When CaSnSb2O8 (space group C2/m) is calculated with SevenNet-l3i5+D3(BJ) (machine-learned potential), the enthalpy of formation is -1.83 eV atom⁻¹.
When Y2CoCuO6 (space group R-3) is calculated with M06-SX (remark: doubtful), the computed electronic band gap is 2.07 eV.
When CsBaH3 (space group Pm-3m) is calculated with DFT (r2SCAN), the cell volume per atom is 27.9 Å3/atom.
We ran r2SCAN+D3(BJ)-ATM on C12H4F4Cl2O2 (space group P-1) and found that its cell volume per atom is 12.5 Å3/atom.
We ran PBEsol+DMFT on Pb2RuTaO6 (space group P4/mmm) (at 5 GPa) and found that its largest paramagnetic-state d-shell local moment at long times is 0.505 μB, its max. instantaneous d moment is 1.344 μB and its mass enhancement factor is 1.746.
We ran evGW@r2SCAN on Li2MoTe4 (space group I-42m) (at 1 GPa) and found that its computed direct gap E_g,dir is 1.699 eV.
We ran r2SCAN+rVV10 on Sc5Pt4Li (space group P4/mmm) (-2.4% (001) biaxial strain) and found that its density of states N(E) averaged over approximately E_F ± 0.2 eV is 0.718 states/eV per atom.
When Li4Ta3NbO12 (space group Im-3m) is calculated with DFT (r2SCAN), the enthalpy of formation is -2.77 eV atom⁻¹.